Relaxed structures from a DFT study of the etch step *Ga + *OH + HCl(g) + H2O(g) → *Ga-Cl + H2O(g) + H2O(g) (HCl turning OH into H2O, with H2O as the proton's relay) on GaN(0001), with OH on three in four of the top Ga atoms and H2O on the rest

They can include metastable forms and reference structures, such as a clean host or a free molecule. Learned potentials proposed many of the starting structures, and made any amorphous part.

A slab (ClGa48H27N48O13), relaxed in r2SCAN+rVV10 with the first 57 atoms held:
137
Lattice="11.0056 0 0 -5.5028 9.5311 0 0 0 27.5" pbc="T T F"
H 1.828 0.011 6
H -0.904 1.588 6.001
H 1.827 3.166 6.001
H 7.331 3.188 6
H 4.599 4.765 6.001
H 7.33 6.343 6
H 1.828 6.365 6.001
H -0.904 7.942 6.001
H 1.828 9.52 6.001
N 7.339 0.003 7.021
N 4.586 1.588 6.954
N 10.085 1.588 7.021
N 1.836 3.18 7.021
N 7.339 3.174 7.02
N -0.917 4.766 6.954
N 4.582 4.765 7.021
N -3.667 6.357 7.02
N 1.836 6.351 7.021
N -0.921 7.942 7.021
N 4.586 7.943 6.954
N -3.667 9.528 7.02
Ga 3.708 0.068 7.604
Ga 0.917 1.588 7.64
Ga 6.341 1.589 7.604
Ga 3.708 3.109 7.604
Ga -1.795 3.245 7.604
Ga 0.839 4.766 7.604
Ga 6.42 4.765 7.64
Ga -1.795 6.286 7.604
Ga 3.708 6.422 7.604
Ga 0.917 7.943 7.641
Ga 6.342 7.943 7.604
Ga 3.708 9.463 7.603
N 3.668 0 9.56
N 9.171 0 9.56
N 0.917 1.589 9.56
N 6.42 1.589 9.56
N -1.834 3.177 9.56
N 3.668 3.177 9.56
N 0.917 4.766 9.56
N 6.42 4.766 9.56
N -1.834 6.354 9.56
N 3.668 6.354 9.56
N -4.586 7.943 9.56
N 0.917 7.943 9.56
Ga 1.834 0 10.198
Ga 7.337 0 10.198
Ga -0.917 1.589 10.198
Ga 4.586 1.589 10.198
Ga 1.834 3.177 10.198
Ga 7.337 3.177 10.198
Ga -0.917 4.766 10.198
Ga 4.586 4.766 10.198
Ga -3.669 6.354 10.198
Ga 1.834 6.354 10.198
Ga -0.917 7.943 10.198
Ga 4.586 7.943 10.198
N 1.83 0.003 12.142
N -0.91 1.603 12.138
N 4.589 1.584 12.15
N 1.835 3.168 12.146
N 7.337 3.168 12.141
N -0.914 4.776 12.143
N 4.587 4.769 12.136
N 7.34 6.345 12.137
N 1.827 6.355 12.138
N -0.92 7.943 12.147
N 4.589 7.951 12.134
N 1.825 9.522 12.14
Ga 9.167 0.015 12.761
Ga 0.915 1.584 12.807
Ga 6.424 1.578 12.804
Ga -1.831 3.194 12.79
Ga 3.674 3.175 12.776
Ga 0.919 4.762 12.79
Ga 6.426 4.757 12.779
Ga -1.836 6.356 12.81
Ga 3.663 6.366 12.758
Ga -4.578 7.936 12.777
Ga 0.91 7.935 12.809
Ga -1.841 9.528 12.799
N 3.647 0.001 14.741
N 9.174 0.027 14.688
N -1.834 3.208 14.725
N 3.686 3.188 14.729
N 6.416 4.742 14.713
N 0.933 4.751 14.732
N 3.672 6.382 14.699
N 6.424 7.927 14.716
N 0.915 1.587 14.769
N 6.429 1.562 14.763
N -1.851 6.355 14.76
N 0.908 7.919 14.754
Ga 1.848 3.176 15.337
Ga 4.592 4.789 15.278
Ga 4.589 7.973 15.259
Ga -0.934 1.616 15.36
Ga 4.588 1.575 15.36
Ga 7.343 3.166 15.377
Ga -0.904 4.774 15.406
Ga 1.845 6.341 15.384
Ga 7.319 6.337 15.387
Ga -0.934 7.944 15.406
Ga -3.681 9.517 15.407
Ga 1.853 9.498 15.39
O 4.422 1.699 17.201
O 9.938 1.679 17.194
O 2.267 3.07 17.205
O 7.561 3.248 17.199
O -0.54 5.023 17.18
O 4.563 5.082 17.194
O 2.187 6.161 17.188
O 6.978 6.264 17.206
O -0.982 8.209 17.219
O 4.572 8.203 17.185
O 2.187 9.309 17.192
O -4.014 9.414 17.227
H 3.111 2.495 17.342
H 9.085 2.103 17.425
H 3.675 5.541 17.396
H 5.354 5.661 17.405
H 3.717 8.711 17.392
H 5.393 8.735 17.407
H 4.42 0.808 17.586
H 7.398 5.469 17.572
H 1.444 5.694 17.6
H -3.432 8.741 17.609
H 1.507 8.771 17.616
H 6.822 2.864 17.688
H -0.888 7.367 17.684
H -1.154 4.662 17.833
H 1.588 2.816 17.91
H -0.123 1.99 18.244
O 0.541 2.332 18.968
H 0.877 1.545 19.41
H -0.5 3.323 19.78
Cl -1.463 4.139 20.211

A slab (ClGa48H27N48O13), relaxed in r2SCAN+rVV10 with the first 57 atoms held:
137
Lattice="11.0056 0 0 -5.5028 9.5311 0 0 0 27.5" pbc="T T F"
H 1.828 0.011 6
H -0.904 1.588 6.001
H 1.827 3.166 6.001
H 7.331 3.188 6
H 4.599 4.765 6.001
H 7.33 6.343 6
H 1.828 6.365 6.001
H -0.904 7.942 6.001
H 1.828 9.52 6.001
N 7.339 0.003 7.021
N 4.586 1.588 6.954
N 10.085 1.588 7.021
N 1.836 3.18 7.021
N 7.339 3.174 7.02
N -0.917 4.766 6.954
N 4.582 4.765 7.021
N -3.667 6.357 7.02
N 1.836 6.351 7.021
N -0.921 7.942 7.021
N 4.586 7.943 6.954
N -3.667 9.528 7.02
Ga 3.708 0.068 7.604
Ga 0.917 1.588 7.64
Ga 6.341 1.589 7.604
Ga 3.708 3.109 7.604
Ga -1.795 3.245 7.604
Ga 0.839 4.766 7.604
Ga 6.42 4.765 7.64
Ga -1.795 6.286 7.604
Ga 3.708 6.422 7.604
Ga 0.917 7.943 7.641
Ga 6.342 7.943 7.604
Ga 3.708 9.463 7.603
N 3.668 0 9.56
N 9.171 0 9.56
N 0.917 1.589 9.56
N 6.42 1.589 9.56
N -1.834 3.177 9.56
N 3.668 3.177 9.56
N 0.917 4.766 9.56
N 6.42 4.766 9.56
N -1.834 6.354 9.56
N 3.668 6.354 9.56
N -4.586 7.943 9.56
N 0.917 7.943 9.56
Ga 1.834 0 10.198
Ga 7.337 0 10.198
Ga -0.917 1.589 10.198
Ga 4.586 1.589 10.198
Ga 1.834 3.177 10.198
Ga 7.337 3.177 10.198
Ga -0.917 4.766 10.198
Ga 4.586 4.766 10.198
Ga -3.669 6.354 10.198
Ga 1.834 6.354 10.198
Ga -0.917 7.943 10.198
Ga 4.586 7.943 10.198
N -0.911 1.599 12.127
N 1.839 3.174 12.146
N 7.336 3.165 12.143
N -0.914 4.778 12.137
N 4.585 4.766 12.148
N 7.337 6.34 12.134
N 1.829 6.356 12.142
N -0.914 7.941 12.145
N 4.584 7.955 12.135
N -3.666 9.524 12.129
N 1.822 9.529 12.149
N 4.588 1.592 12.157
Ga 9.166 0.022 12.769
Ga 0.92 1.575 12.775
Ga 6.418 1.584 12.826
Ga -1.826 3.191 12.779
Ga 3.67 3.176 12.798
Ga 0.913 4.765 12.791
Ga 6.427 4.752 12.787
Ga -1.839 6.356 12.801
Ga 3.664 6.368 12.764
Ga -4.581 7.932 12.766
Ga 0.914 7.938 12.815
Ga -1.835 9.527 12.791
N 9.175 0.043 14.702
N 0.932 1.565 14.702
N -1.815 3.203 14.7
N 6.418 4.735 14.726
N 0.921 4.754 14.738
N -1.857 6.355 14.746
N 3.675 6.39 14.71
N 6.42 7.919 14.697
N -1.845 9.525 14.724
N 6.414 1.575 14.799
N 3.67 3.192 14.785
N 0.916 7.922 14.767
Ga -0.902 1.626 15.348
Ga 1.816 3.159 15.315
Ga 4.595 4.798 15.288
Ga 4.597 7.988 15.266
Ga 4.567 1.566 15.407
Ga 7.377 3.167 15.396
Ga -0.921 4.775 15.411
Ga 1.846 6.337 15.386
Ga 7.321 6.337 15.38
Ga -0.936 7.939 15.394
Ga -3.673 9.506 15.368
Ga 1.854 9.51 15.405
O 4.261 1.518 17.236
O -0.643 1.839 17.161
O 1.715 2.863 17.238
O 7.808 3.289 17.159
O -0.684 5.099 17.199
O 4.603 5.157 17.21
O 2.208 6.1 17.183
O 6.906 6.343 17.19
O -1.012 8.167 17.212
O 4.627 8.255 17.184
O 2.248 9.35 17.196
O -3.974 9.419 17.188
H 0.786 2.438 17.396
H 3.704 5.615 17.395
H 5.43 5.75 17.36
H 3.778 8.759 17.406
H 5.462 8.785 17.394
H 4.266 0.582 17.512
H 2.411 2.214 17.491
H 9.563 2.242 17.54
H 1.476 5.642 17.623
H -0.924 7.307 17.648
H -3.401 8.74 17.574
H -1.316 4.611 17.742
H 7.46 5.739 17.706
H 1.56 8.892 17.694
H 7.076 3.147 17.787
H 5.191 2.372 18.438
H 5.138 3.878 18.631
O 5.634 3.103 18.932
H 7.036 3.868 19.793
Cl 7.966 4.726 20.124

A slab (ClGa48H27N48O13), relaxed in r2SCAN+rVV10 with the first 57 atoms held:
137
Lattice="11.0056 0 0 -5.5028 9.5311 0 0 0 27.5" pbc="T T F"
H 1.828 0.011 6
H -0.904 1.588 6.001
H 1.827 3.166 6.001
H 7.331 3.188 6
H 4.599 4.765 6.001
H 7.33 6.343 6
H 1.828 6.365 6.001
H -0.904 7.942 6.001
H 1.828 9.52 6.001
N 7.339 0.003 7.021
N 4.586 1.588 6.954
N 10.085 1.588 7.021
N 1.836 3.18 7.021
N 7.339 3.174 7.02
N -0.917 4.766 6.954
N 4.582 4.765 7.021
N -3.667 6.357 7.02
N 1.836 6.351 7.021
N -0.921 7.942 7.021
N 4.586 7.943 6.954
N -3.667 9.528 7.02
Ga 3.708 0.068 7.604
Ga 0.917 1.588 7.64
Ga 6.341 1.589 7.604
Ga 3.708 3.109 7.604
Ga -1.795 3.245 7.604
Ga 0.839 4.766 7.604
Ga 6.42 4.765 7.64
Ga -1.795 6.286 7.604
Ga 3.708 6.422 7.604
Ga 0.917 7.943 7.641
Ga 6.342 7.943 7.604
Ga 3.708 9.463 7.603
N 3.668 0 9.56
N 9.171 0 9.56
N 0.917 1.589 9.56
N 6.42 1.589 9.56
N -1.834 3.177 9.56
N 3.668 3.177 9.56
N 0.917 4.766 9.56
N 6.42 4.766 9.56
N -1.834 6.354 9.56
N 3.668 6.354 9.56
N -4.586 7.943 9.56
N 0.917 7.943 9.56
Ga 1.834 0 10.198
Ga 7.337 0 10.198
Ga -0.917 1.589 10.198
Ga 4.586 1.589 10.198
Ga 1.834 3.177 10.198
Ga 7.337 3.177 10.198
Ga -0.917 4.766 10.198
Ga 4.586 4.766 10.198
Ga -3.669 6.354 10.198
Ga 1.834 6.354 10.198
Ga -0.917 7.943 10.198
Ga 4.586 7.943 10.198
N -0.913 1.602 12.135
N 4.589 1.591 12.145
N 1.838 3.17 12.147
N 7.332 3.17 12.141
N -0.908 4.768 12.143
N 4.578 4.778 12.141
N -3.661 6.343 12.135
N 4.585 7.939 12.146
N -0.916 7.951 12.134
N -3.677 9.526 12.137
N 1.834 9.527 12.136
N 1.828 6.353 12.152
Ga 3.661 0.005 12.783
Ga 9.175 0.014 12.77
Ga 0.916 1.581 12.797
Ga 6.422 1.576 12.801
Ga -1.836 3.188 12.791
Ga 3.678 3.182 12.789
Ga 0.92 4.756 12.802
Ga 6.412 4.759 12.773
Ga -1.821 6.359 12.779
Ga 3.657 6.361 12.806
Ga 0.912 7.947 12.798
Ga 6.425 7.929 12.776
N 3.649 0.012 14.714
N 9.191 0.024 14.693
N 0.92 1.569 14.735
N -1.85 3.204 14.731
N 3.689 3.193 14.733
N 6.403 4.754 14.702
N -1.814 6.364 14.718
N 0.902 7.948 14.731
N 6.431 7.898 14.729
N 6.427 1.556 14.759
N 0.929 4.74 14.765
N 3.649 6.378 14.781
Ga 1.849 3.142 15.334
Ga 7.323 3.157 15.347
Ga -3.642 6.31 15.295
Ga 4.595 7.977 15.302
Ga -0.92 1.615 15.39
Ga 4.583 1.581 15.367
Ga -0.916 4.766 15.39
Ga 4.586 4.776 15.389
Ga 1.806 6.367 15.391
Ga -0.93 7.972 15.376
Ga -3.669 9.516 15.387
Ga 1.871 9.503 15.394
O 4.432 1.691 17.203
O -0.743 1.763 17.174
O 2.216 3.04 17.189
O 7.313 3.354 17.193
O 4.675 4.858 17.238
O -0.933 5.196 17.193
O 7.526 5.843 17.189
O 1.539 6.459 17.23
O 4.764 8.234 17.212
O -1.151 8.27 17.181
O -3.907 9.305 17.198
O 2.271 9.346 17.179
H 7.33 4.799 17.288
H 3.027 2.466 17.397
H -2.499 5.827 17.404
H 0.695 5.984 17.402
H 5.658 8.719 17.397
H 5.326 5.508 17.532
H 3.984 8.792 17.478
H 4.458 0.794 17.574
H 9.446 1.981 17.638
H 6.521 2.964 17.593
H 1.669 8.739 17.627
H -3.136 8.861 17.583
H -0.791 7.567 17.732
H -0.648 4.521 17.85
H 1.548 3.095 17.966
H 2.365 5.986 18.264
H 3.634 5.031 18.375
O 2.946 5.467 18.99
H 2.27 4.783 19.321
Cl 0.634 3.749 19.463

A slab (ClGa48H23N48O11), relaxed in r2SCAN+rVV10 with the first 57 atoms held:
131
Lattice="11.0056 0 0 -5.5028 9.5311 0 0 0 27.5" pbc="T T F"
H 1.828 0.011 6
H -0.904 1.588 6.001
H 1.827 3.166 6.001
H 7.331 3.188 6
H 4.599 4.765 6.001
H 7.33 6.343 6
H 1.828 6.365 6.001
H -0.904 7.942 6.001
H 1.828 9.52 6.001
N 7.339 0.003 7.021
N 4.586 1.588 6.954
N 10.085 1.588 7.021
N 1.836 3.18 7.021
N 7.339 3.174 7.02
N -0.917 4.766 6.954
N 4.582 4.765 7.021
N -3.667 6.357 7.02
N 1.836 6.351 7.021
N -0.921 7.942 7.021
N 4.586 7.943 6.954
N -3.667 9.528 7.02
Ga 3.708 0.068 7.604
Ga 0.917 1.588 7.64
Ga 6.341 1.589 7.604
Ga 3.708 3.109 7.604
Ga -1.795 3.245 7.604
Ga 0.839 4.766 7.604
Ga 6.42 4.765 7.64
Ga -1.795 6.286 7.604
Ga 3.708 6.422 7.604
Ga 0.917 7.943 7.641
Ga 6.342 7.943 7.604
Ga 3.708 9.463 7.603
N 3.668 0 9.56
N 9.171 0 9.56
N 0.917 1.589 9.56
N 6.42 1.589 9.56
N -1.834 3.177 9.56
N 3.668 3.177 9.56
N 0.917 4.766 9.56
N 6.42 4.766 9.56
N -1.834 6.354 9.56
N 3.668 6.354 9.56
N -4.586 7.943 9.56
N 0.917 7.943 9.56
Ga 1.834 0 10.198
Ga 7.337 0 10.198
Ga -0.917 1.589 10.198
Ga 4.586 1.589 10.198
Ga 1.834 3.177 10.198
Ga 7.337 3.177 10.198
Ga -0.917 4.766 10.198
Ga 4.586 4.766 10.198
Ga -3.669 6.354 10.198
Ga 1.834 6.354 10.198
Ga -0.917 7.943 10.198
Ga 4.586 7.943 10.198
N -0.914 1.602 12.133
N 4.587 1.592 12.149
N 1.835 3.174 12.144
N 7.336 3.162 12.142
N -0.917 4.774 12.15
N 4.588 4.77 12.139
N 7.342 6.342 12.134
N 1.829 6.354 12.144
N -0.912 7.942 12.146
N 4.585 7.955 12.135
N -3.668 9.525 12.129
N 1.825 9.524 12.148
Ga 3.666 0 12.787
Ga 9.168 0.021 12.773
Ga 0.917 1.576 12.779
Ga 6.416 1.579 12.818
Ga -1.836 3.186 12.796
Ga 3.672 3.18 12.784
Ga 0.916 4.764 12.791
Ga 6.428 4.753 12.78
Ga -1.836 6.362 12.804
Ga 3.667 6.368 12.764
Ga -4.58 7.932 12.769
Ga 0.916 7.937 12.819
N 3.655 0.001 14.716
N 9.179 0.041 14.706
N 0.928 1.566 14.706
N -1.837 3.201 14.738
N 3.671 3.202 14.747
N 6.424 4.737 14.707
N 3.68 6.386 14.705
N 6.424 7.917 14.701
N 6.406 1.561 14.78
N 0.921 4.753 14.753
N -1.847 6.366 14.761
N 0.919 7.918 14.772
Ga 1.83 3.152 15.309
Ga 4.605 4.792 15.286
Ga 4.597 7.981 15.27
Ga -0.902 1.62 15.378
Ga 4.561 1.581 15.39
Ga 7.336 3.157 15.407
Ga -0.922 4.779 15.37
Ga 1.86 6.34 15.397
Ga 7.315 6.335 15.385
Ga -0.929 7.963 15.402
Ga -3.671 9.509 15.371
Ga 1.856 9.51 15.404
O 4.231 1.673 17.204
O -0.6 1.78 17.176
O 1.895 2.857 17.222
O 7.48 3.237 17.219
O 4.643 5.07 17.192
O 2.278 6.141 17.184
O 6.989 6.243 17.204
O 4.664 8.237 17.188
O -0.995 8.302 17.207
O -3.959 9.381 17.189
O 2.248 9.372 17.195
H 2.733 2.308 17.405
H 3.786 5.559 17.414
H 5.477 5.619 17.383
H 3.836 8.75 17.428
H 5.514 8.754 17.39
H 1.065 2.354 17.462
H 4.29 0.774 17.57
H 9.653 2.205 17.612
Cl -0.79 5.032 17.583
H 7.467 5.48 17.568
H -3.32 8.762 17.572
H 6.776 2.753 17.667
H 1.571 5.714 17.684
H -0.934 7.491 17.726
H 1.55 8.929 17.69

A slab (ClGa48H23N48O11), relaxed in r2SCAN+rVV10 with the first 57 atoms held:
131
Lattice="11.0056 0 0 -5.5028 9.5311 0 0 0 27.5" pbc="T T F"
H 1.828 0.011 6
H -0.904 1.588 6.001
H 1.827 3.166 6.001
H 7.331 3.188 6
H 4.599 4.765 6.001
H 7.33 6.343 6
H 1.828 6.365 6.001
H -0.904 7.942 6.001
H 1.828 9.52 6.001
N 7.339 0.003 7.021
N 4.586 1.588 6.954
N 10.085 1.588 7.021
N 1.836 3.18 7.021
N 7.339 3.174 7.02
N -0.917 4.766 6.954
N 4.582 4.765 7.021
N -3.667 6.357 7.02
N 1.836 6.351 7.021
N -0.921 7.942 7.021
N 4.586 7.943 6.954
N -3.667 9.528 7.02
Ga 3.708 0.068 7.604
Ga 0.917 1.588 7.64
Ga 6.341 1.589 7.604
Ga 3.708 3.109 7.604
Ga -1.795 3.245 7.604
Ga 0.839 4.766 7.604
Ga 6.42 4.765 7.64
Ga -1.795 6.286 7.604
Ga 3.708 6.422 7.604
Ga 0.917 7.943 7.641
Ga 6.342 7.943 7.604
Ga 3.708 9.463 7.603
N 3.668 0 9.56
N 9.171 0 9.56
N 0.917 1.589 9.56
N 6.42 1.589 9.56
N -1.834 3.177 9.56
N 3.668 3.177 9.56
N 0.917 4.766 9.56
N 6.42 4.766 9.56
N -1.834 6.354 9.56
N 3.668 6.354 9.56
N -4.586 7.943 9.56
N 0.917 7.943 9.56
Ga 1.834 0 10.198
Ga 7.337 0 10.198
Ga -0.917 1.589 10.198
Ga 4.586 1.589 10.198
Ga 1.834 3.177 10.198
Ga 7.337 3.177 10.198
Ga -0.917 4.766 10.198
Ga 4.586 4.766 10.198
Ga -3.669 6.354 10.198
Ga 1.834 6.354 10.198
Ga -0.917 7.943 10.198
Ga 4.586 7.943 10.198
N -0.913 1.603 12.134
N 1.838 3.173 12.143
N 7.333 3.164 12.149
N -0.917 4.772 12.144
N 4.589 4.769 12.143
N 7.34 6.341 12.134
N 1.828 6.354 12.14
N -0.913 7.941 12.143
N 4.583 7.954 12.133
N -3.668 9.528 12.129
N 1.825 9.527 12.148
N 4.587 1.59 12.152
Ga 9.169 0.021 12.771
Ga 0.92 1.578 12.78
Ga 6.414 1.578 12.82
Ga -1.834 3.189 12.795
Ga 3.673 3.179 12.789
Ga 0.914 4.762 12.789
Ga 6.427 4.757 12.786
Ga -1.834 6.358 12.803
Ga 3.664 6.367 12.764
Ga -4.58 7.934 12.763
Ga 0.915 7.937 12.813
Ga -1.837 9.527 12.791
N 9.181 0.04 14.704
N 0.929 1.572 14.711
N -1.84 3.199 14.738
N 6.424 4.744 14.729
N 0.92 4.75 14.735
N -1.845 6.36 14.746
N 3.675 6.386 14.706
N 6.423 7.923 14.69
N -1.847 9.527 14.721
N 6.407 1.563 14.794
N 3.676 3.201 14.755
N 0.919 7.922 14.761
Ga 1.829 3.163 15.313
Ga 4.597 4.796 15.297
Ga 4.6 7.978 15.263
Ga -0.9 1.618 15.367
Ga 4.556 1.576 15.402
Ga 7.34 3.163 15.382
Ga -0.92 4.783 15.406
Ga 1.846 6.336 15.386
Ga 7.33 6.353 15.381
Ga -0.93 7.95 15.397
Ga -3.674 9.51 15.376
Ga 1.859 9.502 15.401
O 4.138 1.63 17.199
O -0.608 1.833 17.168
O 1.916 2.857 17.223
O -0.761 5.112 17.205
O 4.582 5.092 17.207
O 2.194 6.102 17.182
O 6.991 6.375 17.194
O -0.974 8.183 17.212
O 4.653 8.213 17.18
O 2.293 9.334 17.183
O -3.986 9.376 17.193
H 2.776 2.289 17.377
H 3.701 5.552 17.417
H 5.379 5.649 17.437
H 3.804 8.708 17.409
H 5.498 8.747 17.376
H 1.112 2.339 17.48
H 4.197 0.743 17.587
Cl 7.391 3.175 17.589
H 1.443 5.669 17.614
H 7.56 5.738 17.646
H -3.423 8.674 17.552
H 9.575 1.9 17.668
H -0.905 4.312 17.723
H -0.92 7.325 17.656
H 1.577 8.974 17.719
